Computed values

PET-OMAD-S (machine-learned potential) predicts that tetragonal ordered Mg0.5Zn0.5Te in I-42d (biaxial ε∥ = +1%, (110) plane) has a lowest optical phonon at the zone centre (negative if imaginary) of 51.47 cm⁻¹.